Computed values

crystal; symmetry; case; theory; result
monoclinic hafnium oxide; -; complex of a zirconium-on-hafnium substitution and a fluorine-on-oxygen substitution (Zr_Hf–F_O); r2SCAN; complex binding energy for F_O⁺¹ + Zr_Hf⁰ -> (F_O-Zr_Hf)⁺¹ (energy cost of separating the pair) 0.02 eV
CoIn2SnO6; R3; -; r2SCAN; enthalpy of formation -1.67 eV/atom
Y2MgGe2; P4/mbm; neutral germanium-site vacancy (V_Ge), μ_Ge at the Ge-rich limit; r2SCAN; formation energy of the unrelaxed defect 2.66 eV
Ge2S3; Pnma; arsenic-on-sulfur substitution (As_S), 4c site (0.03, 0.25, 0.4), most favorable growth conditions for this defect; r²SCAN+rVV10 with HSE06 band edges; "E_form at the VBM (q = +1) 0.36 eV; E_form at the VBM (q = -1) 1.72 eV"